Calculated properties

We ran r2SCAN meta-GGA on Pt5AuSi (space group P4/mmm) and found that its field gradient Vzz (Au) is 3.88 ×10²¹ V/m², its field gradient's asymmetry (Au) is 0.00, its quadrupole coupling size (Au) is 51.3 MHz, its highest NQR line (Au) is 25.7 MHz and its field gradient Vzz (Si) is 0.24 ×10²¹ V/m².
When electrons in CsSnPS4 (space group Pnma) is calculated with HSE06 + spin-orbit coupling, the highest power factor over relaxation time (300 K) is 18 ×10¹⁰ W/(m K² s), the highest power factor over relaxation time (600 K) is 29 ×10¹⁰ W/(m K² s) and the highest power factor over relaxation time (900 K) is 38 ×10¹⁰ W/(m K² s).